DFT results

compound & space group & case & theory & result \\
\hline
tetragonal Ti$_2$RuBe (102) & P4/mmm, #123 & - & r2SCAN & specific surface energy 2.5 J m-2 \\
ReIn$_2$Cu$_2$Cs$_5$Se$_{10}$ & #15 & - & HSE06 & calculated bandgap 0.9 eV \\
Ta5WCrC5 & Cmmm & - & r2SCAN & E$_{form}$ -0.5 eV atom⁻¹ \\
CuTiVS4 & Pmma & - & r2SCAN & shear modulus μ 40 GPa; E 106 GPa \\
monoclinic Ir$_2$Ga & Pm, #6 & - & r2SCAN, harmonic & frequency of the lowest-lying optic mode at the Brillouin-zone centre (r²SCAN, imaginary taken as negative) 28 1/cm; maximum Γ-point phonon frequency ω$_{max}$ (r²SCAN, no non-analytic term correction) 270 1/cm; minimum r2SCAN phonon frequency at cell-doubling zone-boundary points (negative if imaginary) 17 1/cm; most negative vibrational frequency with the r2SCAN meta-GGA (0 if all frequencies are real) 0 1/cm; highest frequency in the r²SCAN phonon dispersion 271 1/cm; average phonon frequency (r2SCAN) 147 1/cm \\
NiTiF8 & C2/c & - & r2SCAN+rVV10 & calculated bandgap 1.6 eV \\
tetragonal Li$_2$MgF$_4$ & P4$_1$22, #91 & - & HSE06 & calculated minimum vertical gap between the valence and conduction bands 10.12 eV \\
Ca12NiCu11As12 & P-62m & - & HSE06 & mass per unit volume 4.92 g/cc; E$_{compound}$ − E$_{competing}$ phases 6 meV atom⁻¹ \\
monoclinic Zn$_2$(NH$_2$)F$_3$ & P2$_1$, #4 & - & r2SCAN & hole self-trapping energy 1.03 eV; hole polaron level depth (ε$_{pol}$ − E$_{VBM}$) 2.42 eV \\
orthorhombic Cs$_2$Cd$_3$Te$_4$ & Ibam, #72 & point defect Na$_{\mathrm{Cd}}$ & r2SCAN+rVV10, against HSE06's band edges & donor CTL below the CB minimum 2.17 eV; depth of the impurity acceptor level above the top of the valence band 0.38 eV; deepest defect level measured from the nearest band edge 0.38 eV \\
monoclinic Sr$_2$Be(SO$_4$)(OH)$_2$F$_2$ & C2, #5 & - & HSE06 & calculated minimum vertical gap between the valence and conduction bands 7.44 eV; mass per unit volume 3.41 g/cc; E$_{compound}$ − E$_{competing}$ phases 58 meV atom⁻¹ \\
rhombohedral CrSb$_2$O$_6$(SO$_4$)$_2$ & R$\bar{3}$, #148 & - & r2SCAN & shear modulus μ 38 GPa; E 80 GPa \\